First-principles data

At the PBE+D3(BJ) level, an ultrathin sheet of GaIn3TeSe3 in Cm, monoclinic (1 layer) shows a cleavage energy of 0.3 J/m2.

At the rev-vdW-DF2 level, an ultrathin sheet of MoSeTe in P6_3mc, hexagonal (2 layers) shows a cleavage energy of 0.4 J/m2.

According to PBE+D3(BJ), an ultrathin sheet of WSSe in R3m, rhombohedral (4 layers) has a cleavage energy of 0.7 J/m2.

According to r2SCAN+rVV10, an ultrathin sheet of 2H-molybdenum(IV) telluride (3 layers) has a cleavage energy of 0.4 J/m2.